DFT results

Formula, Symmetry, Method, Result
Hg2ZnMg3S4Se2, "P1, no. 1", r2SCAN meta-GGA, formation energy from the elements -1.02 eV per atom
WSnPtS6, P3m1, DFT-LDA, N(E) within ~0.2 eV of EF 0.177 states/eV per atom